First-principles data

[MACE-MPA-0+D3(BJ) (machine-learned potential)] Bi2TeSe in P3m1, no. 156: Hill-averaged shear modulus GH = 18.02 GPa, aggregate Young's modulus Y (VRH) = 47.43 GPa, elastic constant C11 = 72.05 GPa, elastic constant C12 = 28.31 GPa, elastic constant C13 = 33.73 GPa, elastic constant C33 = 53.25 GPa
[DFT-LDA] Ga2PAs in P-4m2, no. 115: Hill-averaged shear modulus GH = 50.85 GPa, aggregate Young's modulus Y (VRH) = 126.3 GPa, elastic constant C11 = 158.8 GPa, elastic constant C12 = 28.60 GPa, elastic constant C13 = 57.75 GPa
[DFT (PBEsol)] Cd5HgS3Se3 in P3m1: Hill-averaged shear modulus GH = 16.14 GPa, aggregate Young's modulus Y (VRH) = 44.17 GPa, elastic constant C11 = 82.82 GPa, elastic constant C12 = 44.82 GPa, elastic constant C13 = 40.13 GPa, elastic constant C33 = 88.81 GPa
[PET-MAD-S 1.6+D3(BJ) (machine-learned potential)] WMo3S6Se2 in Pmm2, no. 25: Hill-averaged shear modulus GH = 40.18 GPa, aggregate Young's modulus Y (VRH) = 97.04 GPa, ν (Hill average) = 0.207
[MACE-MPA-0 (machine-learned potential)] ZnRuAs2 in R3m: Hill-averaged shear modulus GH = 7.16 GPa, aggregate Young's modulus Y (VRH) = 20.70 GPa, elastic constant C11 = 65.40 GPa, elastic constant C12 = 53.01 GPa, elastic constant C13 = 65.69 GPa, elastic constant C33 = 119.2 GPa
[DFT (PBEsol)] FeGaO3 (iron gallium oxide) in R32, no. 155: Hill-averaged shear modulus GH = 77.18 GPa, aggregate Young's modulus Y (VRH) = 205.5 GPa, highest spin magnetic moment among all atomic sites = 3.417 μB [measured: FeGaO3 (Pc2_1n, Pna21): ordered moment 3.9 μB (for Fe, Fe1 site)]
[MACE-MPA-0 (machine-learned potential)] B2 TiZn in Pm-3m: Hill-averaged shear modulus GH = 53.95 GPa, aggregate Young's modulus Y (VRH) = 138.6 GPa, elastic constant C11 = 131.6 GPa, elastic constant C12 = 95.05 GPa, elastic constant C44 = 107.1 GPa, ν (Hill average) = 0.285
[MACE-MPA-0 (machine-learned potential)] Pb2TiSiO6 in Fm-3m, no. 225: Hill-averaged shear modulus GH = 88.79 GPa, aggregate Young's modulus Y (VRH) = 230.0 GPa, ν (Hill average) = 0.295, longitudinal wave speed cL in a polycrystal = 6.024 km/s, polycrystalline transverse sound velocity = 3.246 km/s, Debye temperature from elastic wave velocities = 477.2 K
[SevenNet-0 (machine-learned potential)] CoPb3S4 (cobalt lead sulfide) in Cmmm, no. 65 (remark: not the ground state): Hill-averaged shear modulus GH = 20.10 GPa, aggregate Young's modulus Y (VRH) = 52.93 GPa, ν (Hill average) = 0.317, longitudinal wave speed cL in a polycrystal = 3.239 km/s, polycrystalline transverse sound velocity = 1.677 km/s, Debye temperature from elastic wave velocities = 195.2 K
[SevenNet-l3i5 (machine-learned potential)] ScAlSiO in R-3m, no. 166: Hill-averaged shear modulus GH = 28.62 GPa, aggregate Young's modulus Y (VRH) = 77.12 GPa, elastic constant C11 = 137.0 GPa, elastic constant C12 = 90.43 GPa, elastic constant C13 = 69.60 GPa, elastic constant C33 = 80.15 GPa
[MACE-MPA-0 (machine-learned potential)] Ru-Ir-Ag-Cu compound RuIrAgCu in P3m1, no. 156: Hill-averaged shear modulus GH = 63.98 GPa, aggregate Young's modulus Y (VRH) = 170.5 GPa, elastic constant C11 = 330.1 GPa, elastic constant C12 = 147.3 GPa, elastic constant C13 = 95.89 GPa, elastic constant C33 = 227.5 GPa
[PET-OMat-S (machine-learned potential)] Mg6Zn2BN in P4/mmm: Hill-averaged shear modulus GH = 33.46 GPa, aggregate Young's modulus Y (VRH) = 84.12 GPa, elastic constant C11 = 110.6 GPa, elastic constant C12 = 27.18 GPa, elastic constant C13 = 32.15 GPa, elastic constant C33 = 115.6 GPa